Computed values

r2SCAN ΔSCF on r2SCAN+rVV10 geometries run on (101) surface of α-cristobalite SiO2 with a single-silanol density of 4.9 nm⁻², Cl atom (in Cl3GaHHfO2; bonded to Hf; one of 3 alike) of the adsorbed product of the step Ga-O-H* + HfCl4 → Ga-O-HfCl3* + HCl (earlier: GaMe3 binds at O-H and loses Me as CH4, then H2O replaces the grafted group's Me with OH, releasing CH4 (twice)), surface coverage 0.61 nm⁻² (remark: not checked against measurements; the product may have lower forms) finished: EB(Cl 2p3/2) − EB(Cl 2p3/2, Cl bonded to Hf in HfCl4 gas) = -1.78 eV, Cl 2p3/2 XPS shift due to initial-state effects, relative to Hf-bound Cl in HfCl4 vapor = -1.08 eV, screening term in ΔEB(Cl 2p3/2) relative to Hf-bound Cl in HfCl4(g) = -0.70 eV
r2SCAN ΔSCF on r2SCAN+rVV10 geometries run on p(2×1)-O/Mo(110) (0.5 ML, threefold hollow), Cl atom (bonded to Al) of intact adsorbed AlCl3, surface coverage 0.89 nm⁻² (remark: not checked against measurements; at best metastable, as a reacted form is lower) finished: Cl 2p3/2 core-level shift (CLS) from Cl bound to Al in gas-phase AlCl3 after conversion to the vacuum scale by adding the adsorbate-free surface's work function = -1.89 eV, initial-state contribution to the Cl 2p3/2 core-level shift relative to Cl bonded to Al in gas-phase AlCl3, with the work function of the adsorbate-free surface added = -0.39 eV, Cl 2p3/2 final-state shift (screening part only) vs. Al-bonded Cl in AlCl3(g), after adding the adsorbate-free surface work function = -1.50 eV
r2SCAN ΔSCF on r2SCAN+rVV10 geometries run on pristine Rh(111), Cl atom (in Cl3Hf; bonded to Hf, and to Rh of the surface; one of 2 alike) of the adsorbed product of the step HfCl4 → HfCl3* + Cl*, surface coverage 1.01 nm⁻² (remark: not checked against measurements; the product may have lower forms) finished: Cl 2p3/2 core-level shift (CLS) from Cl bound to Hf in gas-phase HfCl4 after conversion to the vacuum scale by adding the adsorbate-free surface's work function = -2.23 eV, initial-state contribution to the Cl 2p3/2 core-level shift relative to Cl bonded to Hf in gas-phase HfCl4, with the work function of the adsorbate-free surface added = 0.50 eV, Cl 2p3/2 final-state shift (screening part only) vs. Hf-bonded Cl in HfCl4(g), after adding the adsorbate-free surface work function = -2.73 eV
PBEsol ΔSCF on r2SCAN+rVV10 geometries run on bare (010) surface of NiSi (space group Pnma, b < a and b < c), Cl atom (bonded to Si, and to Ni of the surface) of intact adsorbed SiMe3Cl, surface coverage 0.89 nm⁻² (remark: not checked against measurements; the thin slab distorts; the surface is metastable, as it has a lower form; at best metastable, as a reacted form is lower) finished: core-level Cl 2p3/2 binding-energy shift (relative to Cl bonded to Si in gaseous SiMe3Cl, after adding the adsorbate-free surface's work function) = -0.70 eV
r2SCAN ΔSCF on r2SCAN+rVV10 geometries run on Cl-terminated Si(100)-(2×1) (one Cl per dimer atom), Cl atom (in Cl2MoO2; bonded to Mo; one of 2 alike) of reacted MoO2Cl2 (turned into Cl3MoO2 (with Cl from the slab, on Si)), surface coverage 0.85 nm⁻² (remark: not checked against measurements; other products may be lower; less sure, as electrons probably drifted into a level that the hole pulls down) finished: EB(Cl 2p3/2) − EB(Cl 2p3/2, Cl bonded to Mo in MoO2Cl2 gas) = -2.80 eV, screening term in ΔEB(Cl 2p3/2) relative to Mo-bound Cl in MoO2Cl2(g) = -2.30 eV
HSE06 ΔSCF on r2SCAN+rVV10 geometries run on HfO2 (amorphous, 6.7 surface OH per nm²), Cl atom (bonded to Hf of the surface) of reacted SiCl4 (split into Cl3Si (on O) and Cl (on Hf)), surface coverage 0.84 nm⁻² (remark: not checked against measurements; one small patch, and a learned potential made the glass; other products may be lower) finished: EB(Cl 2p3/2) − EB(Cl 2p3/2, Cl bonded to Si in SiCl4 gas) = -4.52 eV
PBEsol ΔSCF on r2SCAN+rVV10 geometries run on pristine Ru(0001), Cl atom (in Cl3W; bonded to W) of the adsorbed product of the step WCl4* → WCl3* + Cl* (earlier: WCl5 dissociates at its bond to Cl), surface coverage 0.99 nm⁻² (remark: not checked against measurements; the product may have lower forms) finished: Cl 2p3/2 core-level shift (CLS) from Cl bound to H in gas-phase HCl after conversion to the vacuum scale by adding the adsorbate-free surface's work function = -4.23 eV
r2SCAN ΔSCF on r2SCAN+rVV10 geometries run on amorphous Si3N4 with NH2 and NH surface densities of 4.3 and 4.3 nm⁻², respectively, Cl atom (bonded to 3 F, and to N of the surface) of intact adsorbed ClF3, surface coverage 0.86 nm⁻² (remark: not checked against measurements; one small patch, and a learned potential made the glass; the surface is metastable, as it has a lower form; at best metastable, as a reacted form is lower; less sure, as electrons probably drifted into a level that the hole pulls down) finished: Cl 2p3/2 core-level shift with respect to Cl bound to 3 F atoms in gaseous ClF3 = -5.64 eV, electronic relaxation part of the chlorine 2p3/2 XPS shift, referenced to Cl attached to 3 F in ClF3 vapour = -2.94 eV
RPBE ΔSCF on r2SCAN+rVV10 geometries run on bare RuAl(110), Cl atom (in Cl3Nb; bonded to Nb; Cl-Nb 2.33 Å) of reacted NbCl5 (split into Cl3Nb (on Al and Ru) and 2 × Cl (on Al and Ru)), coverage 1.00 per nm² (remark: not checked against measurements; other products may be lower) finished: Cl 2p3/2 BE shift (adsorbate-free surface's work function added, ref. average of the inequivalent Nb-bonded Cl atoms in NbCl5 gas) = -2.46 eV
r2SCAN ΔSCF on r2SCAN+rVV10 geometries run on clean, distorted cubic TaN(100) surface, Cl atom (bonded to Ta of the surface) of reacted SiHCl3 (split into Cl2HSi (on Ta) and Cl (on Ta)), surface coverage 0.65 nm⁻² (remark: not checked against measurements; the thin slab distorts; the surface is metastable, as it has a lower form; the slab is probably too thin, so it may be 0.4 eV off; other products may be lower) finished: Cl 2p3/2 core-level shift (CLS) from Cl bound to Si in gas-phase SiHCl3 after conversion to the vacuum scale by adding the adsorbate-free surface's work function = -4.82 eV, initial-state contribution to the Cl 2p3/2 core-level shift relative to Cl bonded to Si in gas-phase SiHCl3, with the work function of the adsorbate-free surface added = -2.20 eV, Cl 2p3/2 final-state shift (screening part only) vs. Si-bonded Cl in SiHCl3(g), after adding the adsorbate-free surface work function = -2.62 eV
RPBE ΔSCF on r2SCAN+rVV10 geometries run on pristine Cu(111), Cl atom (in Al2Cl5; bonded to Al, and to Cu of the surface; one of 2 alike) of reacted Al2Cl6 (split into Al2Cl5 (on Cu) and Cl (on Cu)), surface coverage 1.14 nm⁻² (remark: not checked against measurements; other products may be lower) finished: Cl 2p3/2 core-level shift (CLS) from Cl bound to Al in gas-phase Al2Cl6 after conversion to the vacuum scale by adding the adsorbate-free surface's work function = -2.91 eV
HSE06 ΔSCF on r2SCAN+rVV10 geometries run on InGaZnO4 (amorphous, 6.9 surface OH per nm²), Cl atom (bonded to Si; Cl-Si 2.15 Å) of intact adsorbed SiHCl3, surface coverage 0.86 nm⁻² (remark: not checked against measurements; one small patch, and a learned potential made the glass; the surface is metastable, as it has a lower form; at best metastable, as a reacted form is lower; a bond of the surface opens) finished: EB(Cl 2p3/2) − EB(Cl 2p3/2, Cl bonded to Si in SiHCl3 gas) = -3.07 eV
PBEsol ΔSCF on r2SCAN+rVV10 geometries run on bare NiAl (110) substrate, Cl atom (bonded to Al and 2 Ni of the surface) of reacted Si2Cl6 (split into Cl5Si2 (on Ni) and Cl (on Al and Ni)), surface coverage 1.08 nm⁻² (remark: not checked against measurements; other products may be lower) finished: Cl 2p3/2 core-level shift (CLS) from Cl bound to Si in gas-phase Si2Cl6 after conversion to the vacuum scale by adding the adsorbate-free surface's work function = -2.61 eV
PBEsol ΔSCF on r2SCAN+rVV10 geometries run on hydroxylated α-Al2O3(0001) surface with 15.3 bridging OH groups per nm², Cl atom (in Cl5Si2; bonded to Si; accepting an H bond from O; Cl-Si 2.19 Å; one of 3 alike) of the adsorbed product of the step O-H* + Si2Cl6 → O-Si(SiCl3)Cl2* + HCl (SiCl3 = trichlorosilyl), surface coverage 0.73 nm⁻² (remark: not checked against measurements; the product may have lower forms) finished: EB(Cl 2p3/2) − EB(Cl 2p3/2, Cl bonded to Si in Si2Cl6 gas) = -3.92 eV
PBEsol ΔSCF on r2SCAN+rVV10 geometries run on bare TiN(100), Cl atom (in Cl3Hf; bonded to Hf, and to Ti of the surface; one of 3 alike) of the adsorbed product of the step HfCl4 → HfCl3* + Cl*, coverage 0.86 per nm² (remark: not checked against measurements; the program warned about the relaxation's electronic state; the product may have lower forms) finished: Cl 2p3/2 core-level shift (CLS) from Cl bound to Hf in gas-phase HfCl4 after conversion to the vacuum scale by adding the adsorbate-free surface's work function = -3.41 eV